Calculated properties

Calculations on an osmium-for-aluminum substitution in wurtzite aluminum nitride (charge +2, spin 1/2, about Cs symmetry, nucleus: Al with 4 N at 1.85 to 1.97 Å, 3.15 Å from the atom with the most spin, mean of 2 alike) with PBEsol on HSE06 geometries yield a quadrupole coupling eQVzz/h of ²⁷Al of 9.24 MHz and a net spin on the atom (in its Voronoi cell) of 0.010 electrons.
With HSE06, we obtain for a pair made of a zinc-for-aluminum substitution and a zirconium-for-aluminum substitution in alpha-alumina (charge -1, spin 1/2, about C1 symmetry, nucleus: Al with 6 O at 1.78 to 2.01 Å, 3.64 Å from the atom with the most spin) a quadrupole coupling eQVzz/h of ²⁷Al of -6.87 MHz, a field-gradient asymmetry η of 0.35, a net spin on the atom (in its Voronoi cell) of 0.004 electrons, a net s spin on the atom (in its PAW sphere) of 0.003 electrons, a net p spin on the atom (in its PAW sphere) of 0.002 electrons and a net d spin on the atom (in its PAW sphere) of 0.001 electrons.